Q: What does r2SCAN give for silver interstitial at the Lomer edge dislocation in silicon (Fd3̄m) (Burgers vector 1/2⟨110⟩, line along ⟨110⟩, glide plane (001), core structure: 5/7 ring, one defect per 15.4 Å of line) (remark: not checked against measurements; the crystal between the cell's cores is strongly sheared)?
A: The (+1/0) transition level above the bulk valence band maximum for the defect at the dislocation core is 0.47 eV.

Q: What does HSE06 on r2SCAN geometries give for W on Si's site at the C core of the basal 30° Shockley partial in SiC (P63mc) (4H polytype, Burgers vector 1/3⟨1-100⟩, line along ⟨11-20⟩, glide plane (0001), core structure: glide set, with its core atoms paired along the line, one defect per 12.3 Å of line) (remark: not checked against measurements)?
A: The (+1/0) transition level above the bulk valence band maximum for the defect in bulk material is 1.69 eV and the (0/-1) transition level above the bulk valence band maximum for the defect in bulk material is 3.13 eV.

Q: What does r2SCAN give for substitutional Fe on the Ga site at the Ga core of a Lomer dislocation in gallium arsenide (F4̄3m) (Burgers vector 1/2⟨110⟩, line along ⟨110⟩, glide plane (001), core structure: 5/7 ring, one defect per 16.0 Å of line) (remark: not checked against measurements; the crystal between the cell's cores is strongly sheared)?
A: The (0/-1) transition level above the bulk valence band maximum for the defect in bulk material is 0.48 eV.

Q: What does r2SCAN give for sodium interstitial at the Lomer edge dislocation in carbon (Fd3̄m) (Burgers vector 1/2⟨110⟩, line along ⟨110⟩, glide plane (001), core structure: 5/7 ring, one defect per 10.1 Å of line) (remark: not checked against measurements; the crystal between the cell's cores is strongly sheared)?
A: The (+1/0) transition level above the bulk valence band maximum for the defect at the dislocation core is 1.52 eV, the (0/-1) transition level above the bulk valence band maximum for the defect at the dislocation core is 2.46 eV, the (+1/0) transition level above the bulk valence band maximum for the defect in bulk material is 3.20 eV and the (0/-1) transition level above the bulk valence band maximum for the defect in bulk material is 3.87 eV.